Crystal  Space group  Functional  Result
rubidium lead uranium sulfide (Rb3Pb2US6)  C2/m, monoclinic  r2SCAN+rVV10  E(VB) − E(VB−1) in the spin channel of the valence-band maximum 0.08 eV; magnitude of the VBM offset between spin channels 0.11 eV
MgSnTeO6  P321, trigonal  r²SCAN  volume per atom 12 A^3/atom